Computed values

1. CoMn3O8Tl (P-3m1): r2SCAN+rVV10 bulk modulus 66 GPa
2. Ba2CdBi2 (Ibam): r2SCAN+rVV10 bulk modulus 32 GPa
3. InTe2Y (R-3m): r2SCAN bulk modulus 32 GPa
4. LuRhSn (P-62m): r2SCAN bulk modulus 122 GPa
5. BIrY (Pnma): r2SCAN bulk modulus 98 GPa
6. BiGdNb2O8 (C2): r2SCAN bulk modulus 138 GPa
7. Li4MgNiSn2 (Pmm2): r2SCAN bulk modulus 47 GPa
8. Cu2NiZn (I-4m2): r2SCAN bulk modulus 166 GPa
9. AlNiTa (Pnma): r2SCAN bulk modulus 191 GPa
10. Bi2MgRb2Sr (Pmc2_1): r2SCAN+rVV10 bulk modulus 22 GPa
11. C2CoLiO6 (R-3): r2SCAN bulk modulus 95 GPa
12. B2Ti2Zn (Pmmm): r2SCAN bulk modulus 171 GPa
13. PdAuSb4 (P2/m): r2SCAN bulk modulus 86 GPa
14. DyMg8 (I4/mmm): PBE bulk modulus 37 GPa
15. B3CV (Pmn2_1), spin polarization neglected: r2SCAN bulk modulus 295 GPa
16. Ge2Ni2Sc (I4/mmm): r2SCAN bulk modulus 135 GPa
17. Yb2PI (R-3m): r2SCAN bulk modulus 38 GPa
18. AlCuSe4Zn2 (I-4): r2SCAN+rVV10 bulk modulus 71 GPa
19. AuGdSb (P6_3/mmc): r2SCAN bulk modulus 77 GPa
20. Hg2CuTi-type CoMn2Sb: r2SCAN bulk modulus 103 GPa
21. AgGeSr (P6_3/mmc), spin polarization neglected: r2SCAN bulk modulus 49 GPa
22. Cs2Tl2Al3F13 (P2/m): r2SCAN+rVV10 bulk modulus 33 GPa
23. SrRe2P2 (I4/mmm), no spin: r2SCAN bulk modulus 101 GPa
24. FePTa (Pnma): r2SCAN bulk modulus 285 GPa